DFT results

- tetragonal Ga2AsP (001) [zincblende (100)]/cubic GaAs (100), fit 2: r2SCAN+rVV10 (remark: not checked against measurements) hole barrier from the film into the substrate -0.17 eV, electron barrier from the substrate into the film 0.30 eV
- cubic HfO2 (110)/half-Heusler NbFeSb (110): r2SCAN+rVV10 with HSE06 band edges hole barrier from the film into the substrate -3.98 eV, electron barrier from the substrate into the film 0.19 eV